DFT results

* orthorhombic BaMgSrTe3 (No. 62): r²SCAN+rVV10 highest phonon frequency 273 cm-1, mean phonon frequency 111 cm-1, Debye temperature of the mean phonon frequency 213 K, widest phonon gap 80 cm-1, zero point energy 20.6 meV/atom, isochoric specific heat at 298 K 0.229 J/(g K)
* orthorhombic B2Ir2Nd (No. 70): r²SCAN highest phonon frequency 811 cm-1
* rhombohedral MgO6Ti2V (No. 146): r²SCAN+U highest phonon frequency 719 cm-1, highest longitudinal phonon frequency at gamma 714 cm-1, mean phonon frequency 385 cm-1, Debye temperature of the mean phonon frequency 738 K, widest phonon gap 32 cm-1, zero point energy 71.5 meV/atom
* eta-carbide-type Cu3OTi3: r²SCAN highest phonon frequency 509 cm-1, mean phonon frequency 233 cm-1, Debye temperature of the mean phonon frequency 446 K, widest phonon gap 141 cm-1, zero point energy 43.3 meV/atom, isochoric specific heat at 298 K 0.442 J/(g K)
* triclinic CeHf3O8 (No. 1): r²SCAN highest phonon frequency 750 cm-1, highest longitudinal phonon frequency at gamma 750 cm-1, mean phonon frequency 344 cm-1, Debye temperature of the mean phonon frequency 661 K, widest phonon gap 0 cm-1, zero point energy 64.1 meV/atom
* rhombohedral Al7Au3Ca (No. 167): r²SCAN highest phonon frequency 355 cm-1, mean phonon frequency 198 cm-1, Debye temperature of the mean phonon frequency 379 K, widest phonon gap 15 cm-1, zero point energy 36.7 meV/atom, isochoric specific heat at 298 K 0.307 J/(g K)
* cubic AlFeNbRu (No. 216): r²SCAN (remark: may be too low, without LO-TO splitting) highest phonon frequency 386 cm-1
* rhombohedral Ca4MgTe5 (No. 166): r²SCAN+rVV10 highest phonon frequency 246 cm-1, highest longitudinal phonon frequency at gamma 246 cm-1, mean phonon frequency 127 cm-1, Debye temperature of the mean phonon frequency 244 K, widest phonon gap 10 cm-1, zero point energy 23.7 meV/atom